Crystal  Space group  Case  Functional  Remark  Result  experimental value
hexagonal Sc3Zr2Sb3  P63/mcm  -  the Boltzmann equation for a metal (r2SCAN, scaled by Ziman's formula, with PBEsol's spin-orbit correction)  -  r2SCAN Ziman electron-phonon resistivity at 77 K, SOC-corrected where applicable 4.57 uOhm cm  -
monoclinic La2GaGe2  C2/m  -  r2SCAN+rVV10  -  K0 68 GPa  -
orthorhombic YScSe3  Cmcm  (011)-oriented surface  r2SCAN+rVV10  -  VBM depth below vacuum 6.0 eV  -
Sc3Ni4As4  Immm  -  r2SCAN meta-GGA  -  K0 139 GPa  -
monoclinic Bi2ZnFe2O8(OH)2  P21/c  -  PBEsol+DMFT at 600 K with no U on the anions, paramagnetic, from the conductivity under 0.5 eV  as a metal, which may be false  plasma energy from the DMFT conductivity integrated up to 0.5 eV 1.05 eV  -
In7GaP8  F-43m  -  r2SCAN+rVV10  -  lattice contribution to the thermal conductivity along a at 300 K (Boltzmann transport, r2SCAN functional) 42.55 W/m-K; r2SCAN lattice thermal conductivity κL in the b direction at 300 K from the phonon Boltzmann equation 42.55 W/m-K; κL,c(300 K) from DFT (r2SCAN) + phonon BTE 42.55 W/m-K; Λ at κ_cum/κL = 0.5 (r2SCAN phonon BTE, 300 K) 481.2 nm; isotropic average of the lattice thermal conductivity tensor at 300 K without isotopic disorder (phonon Boltzmann equation, r2SCAN meta-GGA) 43.08 W/m-K; fractional four-phonon contribution to the inverse lifetime of heat-carrying phonons at 300 K from Boltzmann transport theory at the r2SCAN level 25.1 %  -
Cu3SbS3  P212121  -  r2SCAN meta-GGA  -  modulus of rigidity (G) 17 GPa; tensile modulus 45 GPa  -
tetragonal Mg5OS4  I-4m2  -  r2SCAN meta-GGA  -  volume per atom 20 Å³ per atom  -
SrCaSn  Pnma  -  r2SCAN with the gap of HSE06, with independent particles  -  extinction coefficient κ of the film at a wavelength of 633 nm 2.82; n_film(633 nm) 4.73  -
rhombohedral CdAl4As4Se  R3m  -  HSE06+D3  -  enthalpy of formation -0.6 eV atom⁻¹  -
rutile TiO2  P42/mnm  wavelength: 589  HSE06 with independent particles, at long wavelengths  -  n(0) (HSE06, IPA) 2.34; zero-frequency IPA birefringence from the HSE06 band structure 0.179  refractive index 2.9 (rutile, larger of the two principal indices), size of the birefringence 0.29 (rutile, at 589 nm, uniaxial positive)
tetragonal Zn5Se4S  I-4  -  HSE06 hybrid DFT  -  total magnetic moment per atom 0.0 μB per atom  -
Ag2CuTaTe4  P-42m  -  r2SCAN+rVV10  -  enthalpy of formation -0.2 eV atom⁻¹  -
hexagonal ScHf3  P63/mmc  (10-12)-oriented surface  r2SCAN meta-GGA  -  WF 3.5 eV  -
hexagonal Ti5Ge3  P63/mcm  -  r2SCAN with the coupling to phonons  -  Sommerfeld constant from r2SCAN with any spin-orbit coupling correction included 11.66 mJ/(mol K²)  -
HgCd2S3  Imm2  temperature: 300, mass of: Hg, mass: 112.4  Boltzmann equation in the hybrid HSE06, with Hg's mass set to 112.4  -  orientationally averaged κph at T = 300 K from the BTE with HSE06 force constants and an artificial mass for one element 4.87 W/m-K; lattice thermal conductivity along the most conductive direction at 300 K from the Boltzmann transport equation (HSE06, atomic mass of one element changed) 4.98 W/m-K; smallest principal value of the HSE06 BTE lattice thermal conductivity tensor at 300 K with the mass of one element artificially altered 4.68 W/m-K; lattice thermal conductivity anisotropy ratio κ_max/κ_min at 300 K (BTE, HSE06, one element's mass changed) 1.06; average isotopically pure lattice thermal conductivity at 300 K (BTE, HSE06, atomic mass of one element changed) 4.94 W/m-K; HSE06-BTE average phonon linewidth normalized by frequency at 300 K with mass substitution on one element 1.81 %  -